Calculated properties

compound  symmetry  functional  calculated E_gap [eV]
Li8SrCdB4O12  P2/m  HSE06@PBE  5.28